Within r²SCAN, Al2B2GaP5 (space group Cm) (ε_[010] = +3%, uniaxial) (remark: without LO-TO splitting) is found to have a highest zone-center phonon frequency of 691 cm⁻¹.

Within GGA-PBEsol, BeCd3Se3Te (space group R3m) is found to have a formation energy of -0.52 eV per atom.

Within HSE, Sr2Au4ZnGaIn2 (space group C222) is found to have a formation energy of -0.53 eV per atom.

AlAu2Y (space group Fm-3m) was studied in LDA, where its formation energy equals -0.80 eV per atom.

Cd2MgTe4Zn (space group Cm) (biaxial ε_∥ = -3%, (010) plane) was studied in GGA-PBEsol (remark: without LO-TO splitting), where its highest zone-center phonon frequency equals 268 cm⁻¹.

In3SbSe2 (space group Immm) (P = 0.5 GPa) was studied in SG4, where its density of states within about 0.2 eV of the Fermi level equals 0.296 states/eV per atom.

Au2Pt3 (space group P-3m1) (biaxial ε_∥ = +3%, (11-20) plane) was studied in r²SCAN, where its strain normal to the (11-20) plane equals -2.469 %.

CGaHfTa (space group P-3m1) (biaxial ε_∥ = -0.5%, (11-20) plane) was studied in HSE, where its volume equals 15.0 Å³ per atom.

Within r2SCAN+SOC, Al3CoCr2 (space group P4/mmm) (remark: not the ground state) is found to have a density of states within about 0.2 eV of the Fermi level of 0.372 states/eV per atom, a largest spin moment on one atom of 2.747 μB and a largest orbital moment on one atom, in size of 0.034 μB.

Within optB88-vdW, Pt2S2Se4Sn (space group C2) is found to have a volume of 23.9 Å³ per atom.

Within HSE, Cd3Mg2S4Se (space group R3m) is found to have a lowest optical phonon at the zone centre (negative if imaginary) of 29.36 cm⁻¹.

CHf3N3Ta (space group Immm) was studied in PET-MAD-S 1.6 (machine-learned potential) (remark: without LO-TO splitting), where its highest zone-center phonon frequency equals 626 cm⁻¹.

Within HSE, Se3Ta2 (space group P2_1/m) (biaxial ε_∥ = -1.2%, (100) plane) is found to have a density of states within about 0.2 eV of the Fermi level of 0.271 states/eV per atom, an energy relative to the unstrained cell of 2.925 meV/atom and a mean in-plane stress, positive in tension of -2.222 GPa.

AuLaTe (space group P4/nmm) was studied in GGA-PBEsol (remark: without LO-TO splitting), where its highest zone-center phonon frequency equals 136 cm⁻¹.

MoNiO3 (space group R-3) (biaxial ε_∥ = +2%, (0001) plane) was studied in GGA-PBEsol, where its net magnetic moment equals 0.20 μB per atom.

Within LDA, Ag2CuGeTe4 (space group I-42m) (remark: without LO-TO splitting) is found to have a highest zone-center phonon frequency of 207 cm⁻¹.